DFT results

## HfTaN$_2$ [No. 187]
SevenNet-l3i5 (machine-learned potential) results
formation energy from the elements: -1.46 eV atom⁻¹

## ordered MgS$_{0.2}$Te$_{0.8}$ [No. 160]
PBE results
formation energy from the elements: -0.94 eV atom⁻¹

## Ge2Si [I4/mmm]
PBEsol results
formation energy from the elements: 0.34 eV atom⁻¹

## Pt$_2$Ni$_2$SiGe$_3$ [No. 6]
RPBE results
remark: doubtful: it includes the strain energy of another functional's geometry
formation energy from the elements: -0.39 eV atom⁻¹

## Al$_3$B$_3$N$_5$P [No. 156]
SCAN results
remark: doubtful: it includes the strain energy of another functional's geometry
formation energy from the elements: -0.50 eV atom⁻¹

## Ba$_2$MnCoO$_6$ [No. 123]
revPBE results
remark: doubtful: it includes the strain energy of another functional's geometry
formation energy from the elements: -1.94 eV atom⁻¹

## LiInHf$_2$O$_6$ [No. 25]
PW91 results
formation energy from the elements: -2.66 eV atom⁻¹

## Y2Sc2InN5 [R3m]
LDA results
remark: doubtful: it includes the strain energy of another functional's geometry
formation energy from the elements: -1.93 eV atom⁻¹

## LuTaO$_4$ [No. 115]
PBEsol results
formation energy from the elements: -3.15 eV atom⁻¹

## beta-quartz GeO2 [P6222]
r2SCAN results
remark: doubtful: it includes the strain energy of another functional's geometry
formation energy from the elements: -1.66 eV atom⁻¹
lab value: GeO2 (phase not stated): formation enthalpy -538 kJ/mol (298 K)

## Co$_3$Ge$_2$ [No. 187]
PBEsol results
formation energy from the elements: -0.17 eV atom⁻¹

## Tl$_2$Mn$_4$O$_9$ [No. 12]
PBE+U results
formation energy from the elements: -1.59 eV atom⁻¹

## Fe$_4$AsPCl$_2$ [No. 99], FM
PBE+D3(BJ) results
formation energy from the elements: -0.09 eV atom⁻¹

## AgMnTi$_2$F$_{11}$ [No. 12]
PBE+U results
formation energy from the elements: -3.24 eV atom⁻¹

## In4PAs3 [R3m]
PBE+D3(BJ) results
formation energy from the elements: -0.20 eV atom⁻¹

## MgGeP$_2$ [No. 33]
PET-OMat-S+D3(BJ) (machine-learned potential) results
formation energy from the elements: -0.30 eV atom⁻¹

## Na$_6$S$_2$HCl [No. 5]
PBE+D4 results
remark: doubtful: it includes the strain energy of another functional's geometry
formation energy from the elements: -0.95 eV atom⁻¹

## Mg$_6$ZnO$_7$ [No. 12]
r2SCAN+D3(BJ) results
remark: doubtful: it includes the strain energy of another functional's geometry
formation energy from the elements: -2.89 eV atom⁻¹

## YGe2NbO8 [I-4]
PBEsol results
formation energy from the elements: -2.47 eV atom⁻¹

## NiCu [P-6m2]
r2SCAN results
formation energy from the elements: 0.05 eV atom⁻¹

## BaCrSb$_2$ [No. 139]
SevenNet-l3i5 (machine-learned potential) results
remark: doubtful: it relaxed to a cell whose proportions differ from the given one's by over 8%
formation energy from the elements: -0.44 eV atom⁻¹

## Ga$_2$BiBr [No. 187]
rev-vdW-DF2 results
formation energy from the elements: -0.21 eV atom⁻¹

## Ru$_3$Co$_2$Ga$_5$ [No. 166]
PBE results
formation energy from the elements: -0.26 eV atom⁻¹

## BaSrTi$_2$O$_6$ [No. 225]
SevenNet-l3i5 (machine-learned potential) results
formation energy from the elements: -3.11 eV atom⁻¹

## Pb$_2$LaNbO$_6$ [No. 12]
AM05 results
formation energy from the elements: -2.27 eV atom⁻¹

## VPtS2Se2 [P2/m]
LDA results
remark: doubtful: it includes the strain energy of another functional's geometry
formation energy from the elements: -0.64 eV atom⁻¹

## In$_4$NSb$_3$ [No. 156]
SCAN results
remark: doubtful: it includes the strain energy of another functional's geometry
formation energy from the elements: 0.13 eV atom⁻¹

## Zn4GeSi3Sb8 [P-4]
MACE-MPA-0+D3(BJ) (machine-learned potential) results
formation energy from the elements: 0.09 eV atom⁻¹

## ZrWSe2Te2 [P2/m]
PBEsol results
formation energy from the elements: -0.56 eV atom⁻¹

## TiSi$_3$O$_8$ [No. 122], I-4 configuration
r2SCAN results
formation energy from the elements: -3.05 eV atom⁻¹

## Cd$_2$Co$_3$O$_5$ [No. 119]
PBEsol results
formation energy from the elements: -0.79 eV atom⁻¹

## AgPb2Sn2 [Ccc2]
PET-OMAD-S (machine-learned potential) results
formation energy from the elements: 0.03 eV atom⁻¹